Computed values

K₄CaMo₂S₆ (C2)
functional: r²SCAN
mass per unit volume: 2.75 g/cm3
cohesive energy per atom: 3.97 eV per atom

layered perovskite RbPrTa₂O₇ (P4/mmm)
functional: r²SCAN
mass per unit volume: 6.92 g/cm3
E_hull (compound itself excluded from the hull): 30 meV/atom

SrMg2 (Fd-3m)
functional: r²SCAN
mass per unit volume: 2.40 g/cm3
E_hull (compound itself excluded from the hull): -38 meV/atom
cohesive energy per atom: 1.85 eV per atom
DOS at the Fermi level: 0.79 per eV per atom

Co₃SiH (I4/mcm)
functional: r²SCAN
mass per unit volume: 7.85 g/cm3
E_hull (compound itself excluded from the hull): 45 meV/atom
cohesive energy per atom: 4.38 eV per atom
DOS at the Fermi level: 0.31 per eV per atom

WOs (Pm3̄m)
functional: GGA-PBE
mass per unit volume: 20.13 g/cm3
E_hull (compound itself excluded from the hull): 465 meV/atom
cohesive energy per atom: 7.97 eV per atom
DOS at the Fermi level: 1.46 per eV per atom

Cu2MgTe2 (P-3m1)
functional: r²SCAN
mass per unit volume: 6.19 g/cm3
E_hull (compound itself excluded from the hull): 104 meV/atom
cohesive energy per atom: 3.16 eV per atom

N₃S₄Br (P2₁/m)
functional: r2SCAN+D4
mass per unit volume: 2.41 g/cm3
E_hull (compound itself excluded from the hull): 421 meV/atom

NaCoO₂ (sodium cobalt oxide) (I4̄2d)
functional: r2SCAN+U
mass per unit volume: 3.79 g/cm3
E_hull (compound itself excluded from the hull): 134 meV/atom

AlCrSbO₆ (P4₂nm)
functional: r2SCAN+U
mass per unit volume: 5.50 g/cm3
E_hull (compound itself excluded from the hull): 21 meV/atom

RbLu(SO4)2 (P-3m1)
functional: r²SCAN
mass per unit volume: 3.72 g/cm3
E_hull (compound itself excluded from the hull): 13 meV/atom
cohesive energy per atom: 5.04 eV per atom

Cs₂HgNiCl₆ (Fm3̄m)
functional: r2SCAN+rVV10
mass per unit volume: 4.68 g/cm3
cohesive energy per atom: 3.07 eV per atom

GeH₄ (monogermane) (P4₂/mcm)
functional: r2SCAN+rVV10
mass per unit volume: 3.41 g/cm3
E_hull (compound itself excluded from the hull): 336 meV/atom
cohesive energy per atom: 2.35 eV per atom
DOS at the Fermi level: 0.10 per eV per atom

CuMn₂Cl₆ (C2/m)
functional: GGA-PBE
mass per unit volume: 2.69 g/cm3
E_hull (compound itself excluded from the hull): 13 meV/atom
cohesive energy per atom: 3.13 eV per atom
DOS at the Fermi level: 0.75 per eV per atom

Th(CO₃)₂ (P4₂/nmc)
functional: r2SCAN+rVV10
mass per unit volume: 4.64 g/cm3
cohesive energy per atom: 6.56 eV per atom

Sn₂GeO₆ (P4₂/mnm)
functional: r²SCAN
mass per unit volume: 6.74 g/cm3
E_hull (compound itself excluded from the hull): 28 meV/atom
cohesive energy per atom: 4.87 eV per atom

La₅Bi₃Br (P6₃/mcm)
functional: GGA-PBE
mass per unit volume: 8.09 g/cm3
E_hull (compound itself excluded from the hull): -51 meV/atom
cohesive energy per atom: 4.44 eV per atom
DOS at the Fermi level: 0.68 per eV per atom